Q: What does LDA on r2SCAN+rVV10 geometries give for an isolated slab with 8 metal-atom layers built from bulk ferroelectric Pca21 ZrO₂ in the (110) orientation (polar axis c, with 2 H2O taken up on each face per 37 Å² cell) (remark: the same calculation in r2SCAN+rVV10 missed its lab check)?
A: The surface energy σ (mean of both faces, relative to the crystal and free H2O at 0 K) is -0.02 J/m² and the average adsorption energy E_ads per H₂O molecule, referenced to the clean slab (negative if favourable) is -2.017 eV.

Task: estimate the HSE06 on r2SCAN+rVV10 geometries result for the 7-cation-layer rutile (P42/mnm) TiO₂(001) slab in vacuum (bare) (remark: not checked against measurements).
Answer: surface energy σ (mean of both faces) 1.59 J/m² and absolute vacuum-level difference between the two surfaces 0.00 eV